SrS₃ (space group No. 41), free holes by r2SCAN + SOC => Seebeck coefficient at 900 K and a carrier concentration of 1e+18 cm⁻³ 600 μV/K, Seebeck coefficient at 900 K and a carrier concentration of 1e+19 cm⁻³ 405 μV/K, Seebeck coefficient at 900 K and a carrier concentration of 1e+20 cm⁻³ 216 μV/K, Seebeck coefficient at 900 K and a carrier concentration of 1e+21 cm⁻³ 74 μV/K
MnFeSi (space group P-62m) by r²SCAN => vibrational free energy at 50 K 46 meV/atom, vibrational free energy at 100 K 45 meV/atom, vibrational free energy at 200 K 33 meV/atom, vibrational free energy at 298 K 13 meV/atom, vibrational free energy at 600 K -91 meV/atom, vibrational free energy at 1000 K -286 meV/atom
delafossite AgRhO₂ (space group No. 166) by r²SCAN => average linear thermal expansivity at T = 300 K 6.3 ppm/K, mean coefficient of linear thermal expansion from 300 to 1000 K 7.6 ppm/K, direction-averaged linear thermal expansivity at 300 K from a full quasi-harmonic calculation 6.4 ppm/K, average Gruneisen parameter at 300 K 1.17, isochoric temperature derivative of pressure at 300 K 2.9 MPa/K, relative volume increase due to zero-point motion 0.64 % of volume
Y2Pt2O7 (space group Fd-3m) by r²SCAN (remark: without LO-TO splitting) => maximum zone-center phonon frequency (no LO-TO splitting) 689 cm^-1
RbAuBr4 (space group P21/c), electrons by r2SCAN + SOC (remark: The undoped crystal's own electrons and holes change the coefficient by 10 μV/K or more up to 10¹⁸ per cm³ at 900 K, and the second set's often at heavier doping and lower temperature too. Those values hang on the gap, and on giving electrons and holes the same relaxation time. r2SCAN usually makes a gap too narrow. HSE06 gives these bands a gap of 2.38 eV) => max. power factor/τ (T = 300 K) 11 ×10¹⁰ W/(m K² s), max. power factor/τ (T = 600 K) 11 ×10¹⁰ W/(m K² s), max. power factor/τ (T = 900 K) 9.8 ×10¹⁰ W/(m K² s)
NaZnF₃ (space group No. 62) by r²SCAN => static relative permittivity 9.1
Ti₅Ge₃N (space group No. 193) by r²SCAN => ⟨v_F²⟩^(1/2) 0.26 ×10⁶ m/s, ħω_ln 23 meV, ħω̄_2 29 meV, product λ⟨ω²⟩ of electron-phonon coupling strength and mean-square phonon energy 310 meV², median phonon energy weighted by α²F(ω)/ω 22 meV, highest phonon energy ħω_max 81 meV
BaMo2O5(SeO3)2 (space group Cmc21) by r²SCAN (remark: signs depend on the cell's orientation) => d15 7.8 pC/N, d24 -10.7 pC/N, d31 -0.1 pC/N, d32 -3.9 pC/N, d33 0.0 pC/N
demicheleite-(I) (BiSI) by r2SCAN+rVV10 and r2SCAN => Fröhlich coupling constant α for electrons 1.58, electron polaron stabilization energy 25 meV, conduction-band polaron mass 0.50 m₀, mean LO phonon frequency ωLO 16 meV
Ag₃HfF₇ (space group No. 8), conduction-band electrons by HSE06 + SOC => Seebeck coefficient at 300 K and a carrier concentration of 1e+18 cm⁻³ -441 μV/K, Seebeck coefficient at 300 K and a carrier concentration of 1e+19 cm⁻³ -248 μV/K, Seebeck coefficient at 300 K and a carrier concentration of 1e+20 cm⁻³ -88 μV/K, Seebeck coefficient at 300 K and a carrier concentration of 1e+21 cm⁻³ -21 μV/K
BaPtSi (space group P213), holes by HSE06 + SOC => Seebeck coefficient at 900 K and a carrier concentration of 1e+18 cm⁻³ 16 μV/K, Seebeck coefficient at 900 K and a carrier concentration of 1e+19 cm⁻³ 16 μV/K, Seebeck coefficient at 900 K and a carrier concentration of 1e+20 cm⁻³ 17 μV/K, Seebeck coefficient at 900 K and a carrier concentration of 1e+21 cm⁻³ 19 μV/K
CuAlSnS4 (space group Imma) by HSE06 + SOC => carrier concentration n = p in the undoped material at 900 K 3e+16 per cm³